Calculated properties

Crystal & Space group & Functional & Result \\
\hline
CsAl2Br6F & Pa-3 & r²SCAN & D$_{calc}$ 3.11 g cm⁻³; cohesive energy (E$_{coh}$) 3.49 eV atom⁻¹ \\
KCuB$_3$Se & I4/mmm & r²SCAN & D$_{calc}$ 4.22 g cm⁻³; cohesive energy (E$_{coh}$) 4.62 eV atom⁻¹ \\
GaSbSeS$_2$ & Cmc2$_1$ & optB88-vdW & D$_{calc}$ 4.26 g cm⁻³; formation energy ΔE$_{cp}$ relative to the most competing phases 50 meV/atom \\
TaRe$_2$B & Cmcm & PBEsol & D$_{calc}$ 18.13 g cm⁻³; formation energy ΔE$_{cp}$ relative to the most competing phases 25 meV/atom; DOS at E$_F$ 0.29 per eV per atom \\